DFT results

Q: What does B2GP-PLYP-D3(BJ)//ωB97X-D3(BJ) give for the gas-phase dissociative electron attachment e⁻ + CoCp(SMe2) → Co(SMe2) + Cp⁻ (remark: not checked against measurements; a ground state's spin is unsure)?
A: The thermochemical threshold at 0 K is 2.39 eV.